Within GGA-PBEsol, a N atom occupying an O lattice site (site 5 of 5) in ReWO$_6$ (No. 51) (1 in 24) is found to have an electronic density of states near the Fermi level (within about 0.4 eV) of 0.140 states/eV per atom.